| Compound | Symmetry | Theory | Result |
|---|---|---|---|
| AlB4Ta3 | Pmmm | r²SCAN | ⟨V_Bader⟩(Ta) 13.6 Å^3; ⟨V_Bader⟩(Al) 8.8 Å^3; ⟨V_Bader⟩(B) 9.2 Å^3 |
| BaCaHgBi2 | Cmc21 | r2SCAN+rVV10 | electronic DOS at the Fermi energy 0.003 per eV per atom |